First-principles data

HSE06 hybrid DFT predicts that Sc₁₃Ag₁₃S₂O₂₄ (space group R3̄) (middle pair) has a minimum S–S separation of 4.253 angstrom.